formula  system  theory  remark  result
amorphous In2O3  In atom (bonded to 4 O; to 5 O without the defect; 2.51 Å from the defect) at an O vacancy (charge +2; the missing O was bonded to 4 In; nearest metals In at 2.3 Å, In at 2.5 Å, In at 2.5 Å, In at 2.7 Å and In at 3.7 Å)  r²SCAN  such values missed their lab check, which had only other elements; a learned potential made the glass  quadrupole coupling C_Q of ¹¹⁵In -186 MHz; field-gradient asymmetry η 0.55
N/Rh(100) with 0.9 N atoms nm⁻² adsorbed on the originally clean surface  1.15 nm² surface cell  r²SCAN+rVV10  its electronic state is in doubt  mean Bader charge (added N bonded to 4 Rh) -0.83 e; mean N-Rh bond length (added N bonded to 4 Rh) 2.010 Å